Computed values

methylated amorphous SiO2 (a model of SiOCH), with 2.8 Si-CH3 and 1.4 OH per nm², reaction [C4H11NSi]H* + RuO4 → [C4H11NSi]ORuO2(OH)* at a full inhibitor layer of bis(dimethylamino)dimethylsilane (bound by SiMe2(NMe2)2 + H* → SiC4H12N* + C2H7N; 0.7 per nm²), 1.45 nm² cell, gas at 10 Pa by transition-state theory on HSE06-D3(BJ)//r²SCAN+rVV10 (remark: not checked against measurements; its electronic state is in doubt; one patch of a glass that a learned potential made; the slab may have a lower form; with estimated vibrations) -> Ea(from adsorbed state, 250 °C) in the Arrhenius rate law 0.10 eV, log10 of the first-order rate constant for reaction of the adsorbed species, in s⁻¹, at 250 °C 11.5, log10(k_−1/s⁻¹) for the reverse step at 250 °C -4.1, lg(rf / s⁻¹) per site, reverse reaction excluded, T = 250 °C 3.8